Computed values

[DFT-r2SCAN] NaSiBO4 (P63), element: Na: binding energy of the loosest Na atom = 4.97 eV, voltage for the loosest Na atom = 4.97 V, volume that the loosest Na atom takes up = -4.2 Å³, change of the cell's net moment with one Na atom removed = 0.99 μB, voltage at which the first Na leaves = 4.97 V